Computed values

## La2AuSe [Cmcm]
r2SCAN+rVV10 results
ε1 at 633 nm: -3.4
absorptive part ε2 of the complex permittivity for 633 nm light: 6.1

## LaY3Rh4 [R-3m]
r²SCAN results
ε1 at 633 nm: -3.2
absorptive part ε2 of the complex permittivity for 633 nm light: 11

## Zr3Ga [Pm-3m]
r²SCAN results
ε1 at 633 nm: -1.4
absorptive part ε2 of the complex permittivity for 633 nm light: 20

## NiPd3As8 [R-3]
r²SCAN results
ε1 at 633 nm: 12
absorptive part ε2 of the complex permittivity for 633 nm light: 32

## CrFe3B2 [Fmm2]
r²SCAN results
ε1 at 633 nm: 5.5
absorptive part ε2 of the complex permittivity for 633 nm light: 28

## HfZrGa6 [P4/mmm]
r²SCAN results
ε1 at 633 nm: -7.9
absorptive part ε2 of the complex permittivity for 633 nm light: 16

## Y8Si5As [I-4]
r²SCAN results
ε1 at 633 nm: 3.2
absorptive part ε2 of the complex permittivity for 633 nm light: 15

## Ca2Pd4InSn3 [P-4m2]
r²SCAN results
ε1 at 633 nm: -12
absorptive part ε2 of the complex permittivity for 633 nm light: 12

## ScZrAl4 [F-43m]
r²SCAN results
ε1 at 633 nm: 3.6
absorptive part ε2 of the complex permittivity for 633 nm light: 37

## Ga4Bi [Imma]
r²SCAN results
ε1 at 633 nm: -45
absorptive part ε2 of the complex permittivity for 633 nm light: 37

## MgPt15Zn4 [P4/mmm]
r²SCAN results
ε1 at 633 nm: -5.9
absorptive part ε2 of the complex permittivity for 633 nm light: 26

## Sr2Rh2Zn15 [R-3m]
r²SCAN results
ε1 at 633 nm: -12
absorptive part ε2 of the complex permittivity for 633 nm light: 20

## Y3RuAl3Si2 [P-62m]
r²SCAN results
ε1 at 633 nm: 10
absorptive part ε2 of the complex permittivity for 633 nm light: 17

## VWMo6 [Cmmm]
r²SCAN results
ε1 at 633 nm: -1.3
absorptive part ε2 of the complex permittivity for 633 nm light: 28

## ZrCu2Ga3 [Cmmm]
r²SCAN results
ε1 at 633 nm: 5.6
absorptive part ε2 of the complex permittivity for 633 nm light: 19

## Sr2Au4ZnGe3 [P-4m2]
r²SCAN results
ε1 at 633 nm: 1.2
absorptive part ε2 of the complex permittivity for 633 nm light: 17

## La4InGe2 [I-42d]
r²SCAN results
ε1 at 633 nm: 2.8
absorptive part ε2 of the complex permittivity for 633 nm light: 16

## HfTi2Zn [P4/mmm]
r²SCAN results
ε1 at 633 nm: -4.3
absorptive part ε2 of the complex permittivity for 633 nm light: 24

## Y6Mg23Ru [Fm-3m]
r²SCAN results
ε1 at 633 nm: -14
absorptive part ε2 of the complex permittivity for 633 nm light: 19

## LuZrGe4 [Amm2]
r²SCAN results
ε1 at 633 nm: -1.1
absorptive part ε2 of the complex permittivity for 633 nm light: 22

## Nb2Ni9Ga [P4/mmm]
r²SCAN results
ε1 at 633 nm: 1.7
absorptive part ε2 of the complex permittivity for 633 nm light: 38

## CaRh2PdB [P4/mmm]
r²SCAN results
ε1 at 633 nm: 2.0
absorptive part ε2 of the complex permittivity for 633 nm light: 26

## CaY3Mg8 [P3m1]
r²SCAN results
ε1 at 633 nm: -5.7
absorptive part ε2 of the complex permittivity for 633 nm light: 7.2

## Ca2Pd3SnGe4 [P-4m2]
r²SCAN results
ε1 at 633 nm: -4.4
absorptive part ε2 of the complex permittivity for 633 nm light: 16